scalar-relativistic PBE0 gives an isolated neutral Ag–Cs atom pair (lowest-energy electronic solution found, vs. two non-interacting atoms) (remark: not checked against measurements) an interaction energy (1.4 Å apart) of 50.37 eV, an interaction energy (1.5 Å apart) of 33.47 eV, an interaction energy (1.6 Å apart) of 22.28 eV, an interaction energy (1.8 Å apart) of 9.761 eV, an interaction energy (2 Å apart) of 4.025 eV and an interaction energy (2.2 Å apart) of 1.303 eV. transition-state theory on HSE06-D3(BJ)//r2SCAN+rVV10 predicts that MoF6 adsorbed on OH-terminated 4H-SiC(0001) (one OH per surface Si atom) (lateral cell area 0.98 nm², under 10 Pa of gas) (remark: not checked against measurements; an electron probably moves on adsorption; its electronic state is in doubt; on the hexagonally stacked one of this polytype's two terraces) has a log10 of the equilibrium fractional coverage by the intact molecule, ignoring reactions (250 °C) of -8.9. rev-vdW-DF2 predicts that the band of the symmetric N-H stretch of NH2 bonded to Hf and Si (one mode per cell) at the reacting site after the step N-H* + Hf(NEtMe)4 → N-Hf(NEtMe)3* + HNEtMe on NH<sub>2</sub>/NH-terminated β-Si<sub>3</sub>N<sub>4</sub>(0001) (6.0 NH<sub>2</sub> nm⁻², 6.0 NH nm⁻²) (slab model with a cell area of 1.5 nm²) (remark: the product may have lower forms) has a mean length of the stretching bonds of 1.027 Å. r2SCAN+rVV10//rev-vdW-DF2 predicts that cyclo[C(CC)CCC(CH<sub>2</sub>)CHCH]* → cyclo[C(CC)CCC(CH)CHCH]* + H* on Ru(10-15) (remark: not checked against measurements) has a reaction energy (each species adsorbed separately) of 0.22 eV. B2GP-PLYP-D3(BJ)//ωB97X-D3(BJ) predicts that the loss of F⁻ from RuFCl on gas-phase electron attachment to leave neutral RuCl (remark: not checked against measurements) has a thermochemical threshold energy at 0 K of 1.48 eV. HSE06 on r2SCAN geometries gives β-Ga2O3 (C2/m) with F on 5.56% of the O sites (3.2×10²¹ cm⁻³) (periodic array of neutral dopants, site beside 3 Ga (1 of them tetrahedral), at the undoped r2SCAN lattice, site symmetry m, no spin-orbit coupling) (remark: not checked against measurements; another form is close in energy, and other methods may prefer it) a dopant scattering potential for electrons (rms matrix element times cell volume, between states 0.87 Å⁻¹ apart and 1.74 eV from the band edge) of 51 eV Å³. scalar-relativistic r2SCAN predicts that an isolated neutral Cs–Lu atom pair (lowest-energy state found, separate α and β spatial orbitals) has a net number of unpaired spins (2.4 Å apart) of 2, a net number of unpaired spins (2.6 Å apart) of 2, a net number of unpaired spins (2.8 Å apart) of 2, a net number of unpaired spins (3 Å apart) of 2 and a net number of unpaired spins (3.25 Å apart) of 2. HISS predicts that N on O's site in amorphous In2O3 (at an O site originally bonded to In at 2.17 Å, In at 2.18 Å, In at 2.29 Å, In at 2.37 Å) (remark: a learned potential made the glass; not checked against measurements, and a related check on crystals missed; one site in one model) has a transition level below conduction band (+1/-1) of 0.22 eV and a transition level above valence band (+1/-1) of 2.67 eV. RPBE//rev-vdW-DF2 predicts that the reaction MoO2Cl2(g) + 5 SiH2I2(g) → MoSi2(s) + SiCl2(g) + 2 SiO(g) + 5 H2(g) + 5 I2(g) (remark: this method missed its lab check, putting depositions too far uphill) has an electronic reaction energy of 8.47 eV, a reaction free energy with each gas at 1 bar (200 °C) of 4.33 eV, a reaction free energy with each gas at 1 bar (300 °C) of 3.55 eV and a reaction free energy with each gas at 1 bar (400 °C) of 2.76 eV. r2SCAN+rVV10 gives one CO2 molecule in borophosphosilicate glass (BPSG) with 3 B and 2 P atoms per 14 Si atoms (Si<sub>28</sub>B<sub>6</sub>P<sub>4</sub>O<sub>75</sub> cell) (deepest energy well in a single cell, centered 2.8 Å from the closest atom of the undisturbed matrix, with a closest contact of 2.82 Å between C and O) (remark: not checked against measurements; the glass is a bond-switching model) a solution energy (from the free gas, negative if bound) of -0.51 eV and a zero-point correction to the solution energy of 0.03 eV. vdW-DF2 predicts that 3-hexyne adsorbed on bare TiN(100) (coverage 0.86 per nm², intact) (remark: a bond of the surface opens) has a shortest bond from adsorbate C to surface Ti of 2.08 Å. r²SCAN gives niobium nitride (space group Fm-3m, #225) (pure shear stress on the (110) plane in the [1-10] direction) (remark: in r2SCAN the structure is unstable, or nearly so, even before it's strained) a strain energy (at 1.4% shear strain) of 1.8 meV/atom, a strain energy (at 3.5% shear strain) of 11.0 meV/atom, a strain energy (at 7% shear strain) of 41.2 meV/atom, a strain energy (at 10.5% shear strain) of 87.4 meV/atom, a strain energy (at 14% shear strain) of 143.1 meV/atom and a strain energy (at 17.5% shear strain) of 203.1 meV/atom. one-shot HSE06 on r2SCAN+rVV10 orbitals and geometries gives an unsupported (001) nanosheet comprising 6 cationic layers of orthorhombic Pca21-ZrO<sub>2</sub> (polar axis along c, 4 H<sub>2</sub>O adsorbed on each surface and 1 H⁺ transferred from the positive to the negative surface per 27 Å² cell) (remark: not checked against measurements; some molecules are loosely bound and turn easily; sensitive to the arrangement of H; the k-mesh can miss a band edge) an electron affinity (from the bulk band edge, polarization's positive face) of 1.69 eV and an electron affinity (from the bulk band edge, polarization's negative face) of 1.91 eV. optB88-vdW//r2SCAN+rVV10 predicts that the reaction HfCpCl3 → C5H4Cl3Hf* + H* (by C-H scission; HfCpCl3 = trichloro(cyclopentadienyl)hafnium) on clean Pt(111) surface (1.07 nm² periodic slab model) (remark: not checked against measurements; its electronic state is in doubt) has a reaction energy (from the separated reactants to the adsorbed products, with the surface annealed) of -1.53 eV. HSE06 predicts that near-interface regular oxygen atom, a-HfO<sub>2</sub> on a-InGa<sub>3</sub>Zn<sub>2</sub>O<sub>8</sub> (6.3 Å into the amorphous InGa3Zn2O8 from interface 2, total charge +1, reaction: O-H → H on another O, sought towards the channel's middle) (remark: one path at one site in one model; the products have a lower arrangement; not checked against measurements) has a reverse barrier of 0.80 eV. ωB97M-V//r2SCAN+rVV10 gives an inhibitor layer of benzenethiol (bound by PhSH + OH* → C6H5S* + H2O) on amorphous HfO<sub>2</sub> film surface with an areal OH density of 6.7/nm² (1.19 nm² periodic slab model) (remark: r2SCAN+rVV10 missed its lab check on layers' densities and losses; one patch of a glass that a learned potential made; the full layer is unfavourable at 200 °C and 100 Pa) a reaction energy per added molecule (from 3.3 to 4.2 per nm²) of 0.39 eV and a reaction energy per added molecule (from 4.2 to 5 per nm²) of 1.34 eV. RPBE predicts that isolated Cu(ads) on biaxially strained Ir(111) (ε = −3%, compressive) (remark: the same calculation in r2SCAN+rVV10 missed its lab check on metal adatoms) has an adsorption energy from the free atom (negative if bound) of -2.679 eV. optB88-vdW//rev-vdW-DF2 gives Cl adlayer on the mixed Si/Ti-terminated Ti<sub>5</sub>Si<sub>3</sub>(0001) surface (periodic surface cell of 1.44 square nanometres) (remark: not checked against measurements; the surface itself rearranges; at best metastable in rev-vdW-DF2; its magnetic state may differ from rev-vdW-DF2's; the program warned about an electronic state; may be far too high, as forms that rebuild the surface were set aside) a mean formation energy per adsorbate (12.5 per nm², against Cl2(g)) of -1.83 eV. ωB97X-D3(BJ) gives gaseous ZnEt(tBu)⁻ (doublet, anion of: (tert-butyl)(ethyl)zinc) (remark: the ion is at best metastable) a Hirshfeld charge on the Zn atom of 0.04 e, a Hirshfeld charge on the ethyl ligand of -0.49 e, a Hirshfeld charge on the tert-butyl ligand of -0.55 e, a Hirshfeld spin population on the Zn atom of 0.63, a Hirshfeld spin population on the ethyl ligand of 0.18 and a Hirshfeld spin population on the tert-butyl ligand of 0.19. PBE0-D3(BJ)/SMD//B3LYP-D4 gives the aqueous cleavage of the Si-O bond of Si(OH)3-OSO2OH (a cluster model of SiO2 in sulfuric acid) by acid hydrolysis with H3O⁺ (3 additional explicit water molecules, 1 M etchant, associative mechanism) (remark: this method missed its lab check; probably too high, as the hydronium must stay beside the bond) a Gibbs energy of the reactant complex relative to the separated reactants (25 °C) of -4.3 kJ/mol, a Gibbs energy of the first transition state relative to the separated reactants (Si-O forms, 25 °C) of 28.5 kJ/mol, a Gibbs energy of the intermediate relative to the separated reactants (adduct, 25 °C) of 26.9 kJ/mol, a Gibbs energy of the second transition state relative to the separated reactants (Si-O breaks and H transfer, 25 °C) of 26.6 kJ/mol and a Gibbs energy of the product complex relative to the separated reactants (25 °C) of -11.0 kJ/mol. transition-state theory on r2SCAN+rVV10 predicts that the reaction O-H* + MoO2Cl2 → O-MoO2Cl* + HCl at a full inhibitor layer of (3-aminopropyl)triethoxysilane (bound by APTES + H* → SiC7H18NO2* + C2H6O; 1.4 per nm²), less one molecule per cell, on amorphous SiO<sub>2</sub> film surface with an areal OH density of 4.1/nm² (lateral cell area 1.45 nm², under 10 Pa of gas) (remark: not checked against measurements; one patch of a glass that a learned potential made; the slab has a lower form; with estimated vibrations) has a Arrhenius activation energy of the reaction from the adsorbed state (400 °C) of 1.20 eV, a log10 of the prefactor of the reaction from the adsorbed state in s⁻¹ (400 °C) of 13.2, a log10 of the rate constant of the reaction from the adsorbed state in s⁻¹ (400 °C) of 4.2, a log10 of the reverse rate constant in s⁻¹ (400 °C) of 8.9 and a log10 of the reaction probability per collision (400 °C) of -5.0. r²SCAN predicts that Mn on Ga's site in wurtzite GaN (space group P63mc) has a distance from the Mn atom to its nearest neighbour, N (charge +2) of 1.81 Å, a displacement of the Mn atom from the lattice site (charge +2) of 0.02 Å, a distance from the Mn atom to its nearest neighbour, N (charge +1) of 1.88 Å, a displacement of the Mn atom from the lattice site (charge +1) of 0.03 Å, a distance from the Mn atom to its nearest neighbour, N (charge 0) of 1.95 Å and a displacement of the Mn atom from the lattice site (charge 0) of 0.02 Å. transition-state theory on optB88-vdW//r2SCAN+rVV10 predicts that the reaction HfCp(NMe2)3 → Hf(C5H5)(NMe2)2* + NMe2* (HfCp(NMe2)3 = (cyclopentadienyl)tris(dimethylamido)hafnium) at a full inhibitor layer of butyl(dimethylamino)dimethylsilane (bound by SiMe2(nBu)(NMe2) → SiC8H20N* + ½ H2; 1.3 per nm²), less one molecule per cell, on bare Cu(111) (1.48 nm² cell, gas at 10 Pa) (remark: not checked against measurements; the inhibitors move aside, over an unknown barrier; the product can fall back, so it assumes a further step that takes 1 s; with estimated vibrations) has a log10 of the net rate per site in s⁻¹, ignoring competing reactions (150 °C) of -5.3, a log10 of the net rate per site in s⁻¹, ignoring competing reactions (250 °C) of -7.1 and a log10 of the net rate per site in s⁻¹, ignoring competing reactions (350 °C) of -8.7. HSE06 on r2SCAN geometries gives an O atom (bonded to 1 In and 3 Ga; 3.97 Å from the defect) at interstitial H (charge +1; as a hydroxyl; nearest metals Ga at 2.4 Å, In at 2.6 Å, Zn at 2.7 Å, Zn at 2.7 Å and Ga at 2.9 Å) in a-InGaZnO<sub>4</sub> (cooling rate 3 K/ps) (remark: such values missed their lab check; a learned potential made the glass) a quadrupole coupling C_Q of ¹⁷O of -3.26 MHz. ωB97M-V with measured sublimation enthalpies predicts that the reaction Mo((CH3)3CN)2(N(CH3)2)2(g) + NH3(g) → Mo(s) + 5 CH3NCH2(g) + 2 CH4(g) (remark: this method missed its lab check) has a reaction enthalpy at 298 K of 3.28 eV. transition-state theory on r2SCAN+rVV10 gives MoCl5 adsorbed on a full inhibitor layer of pyridine (bound by pyridine → C5H4N* + ½ H2; 4.7 per nm²), less one molecule per cell, on bare W(110) (1.48 nm² cell, gas at 10 Pa) (remark: not checked against measurements; the inhibitors move aside, over an unknown barrier; with estimated vibrations) a log10 of the equilibrium fractional coverage by the intact molecule, ignoring reactions (400 °C) of 0.0. rev-vdW-DF2 gives the rearrangement of Hf(NH)I3* into Hf(HI)NI2* on the Hf/N termination of HfN(100) (remark: the program warned about an electronic state) a N-H distance in the transition state (breaking bond) of 3.06 Å, a I-H distance in the transition state (forming bond) of 1.63 Å, a magnitude of the transition state's imaginary frequency (rigid slab) of 138 cm-1, a net Bader charge on the adsorbate in the transition state of -0.87 e and a zero-point correction to the forward barrier of -0.11 eV. r2SCAN+rVV10 + harmonic transition-state theory on rescaled r2SCAN geometries and vibrations predicts that migration of the H interstitial in osmium (space group P6<sub>3</sub>/mmc, #194) (tunneling neglected, along the fastest direction [001]) (remark: the same calculation in r2SCAN missed its lab check on activation energies) has a log10 of the diffusivity in m²/s (100 °C) of -13.3, a log10 of the diffusivity in m²/s (400 °C) of -10.2, a log10 of the diffusivity in m²/s (800 °C) of -8.8, an activation energy of diffusion (Arrhenius slope at 400 °C) of 0.52 eV and a log10 of the diffusion prefactor D0 in m²/s (400 °C) of -6.3. r2SCAN+rVV10 predicts that tetragonal (P42/nmc) HfO2 with Al on 6.25% of the cation sites and P on 6.25% of the cation sites (stress-free, one quasi-random Hf28Al2P2O64 cell) (remark: not checked against measurements; the tetragonal cell is distorted, and is tetragonal only on average) has a shortest edge of the pseudocubic cell of 5.014 Å, a middle edge of the pseudocubic cell of 5.046 Å and a longest edge of the pseudocubic cell of 5.180 Å. RPBE//rev-vdW-DF2 predicts that SiH adsorbed on the (131) surface of C54-phase TiSi<sub>2</sub> with mixed Si/Ti termination (lattice parameters a < b < c) (remark: the same calculation in rev-vdW-DF2 missed its lab check) has a formation energy (against SiH4(g) and H2(g)) of -0.66 eV. LAK on r2SCAN geometries gives a Zn atom (neighbours O at 1.90, 1.94, 1.94 and 2.02 Å; nearest metal Zn at 3.07 Å; 2.49 Å from the defect) at interstitial H (charge +1; as a hydroxyl; nearest metals Zn at 2.5 Å, Zn at 2.6 Å, Zn at 2.6 Å, Zn at 2.9 Å and Zn at 3.0 Å) in amorphous In-Ga-Zn oxide (In:Ga:Zn = 1:1:2) (remark: such values missed their lab check; a learned potential made the glass; includes a lasting rearrangement of the glass) a quadrupole coupling C_Q of ⁶⁷Zn of 17.2 MHz and a field-gradient asymmetry η of 0.16. r2SCAN (VASP) gives phosphorus replacing silver at the intrinsic stacking fault on the (111) plane in silver (space group Fm-3m, #225) a Bader charge of P (on the site nearest the fault plane) of -0.5 e, a shortest P-Ag distance (on the site nearest the fault plane) of 2.895 Å, a displacement of P off its site (on the site nearest the fault plane) of 0.01 Å, a Bader charge of P (far from the fault) of -0.5 e, a shortest P-Ag distance (far from the fault) of 2.893 Å and a displacement of P off its site (far from the fault) of 0.00 Å.